{"compound": "clean W(110) vs. amorphous TiO2 with 4.1 OH/nm²", "system": "initial uptake of tetrakis(dimethylamido)hafnium with no inhibitor, P_prec = 10 Pa", "method": "transition-state theory on rev-vdW-DF2//r2SCAN+rVV10 (no better than guessing on published processes)", "remark": "this method missed its lab check on sticking probabilities; first steps on ideal surfaces, not a film's selectivity; one patch of a glass that a learned potential made; this approach missed its lab check on selectivity; uptake on W(110) may be too high", "decadic logarithm of the uptake rate ratio r(W(110))/r(TiO2) at 150 °C": 0.0, "decadic logarithm of the uptake rate ratio r(W(110))/r(TiO2) at 250 °C": 0.0, "decadic logarithm of the uptake rate ratio r(W(110))/r(TiO2) at 350 °C": 0.0}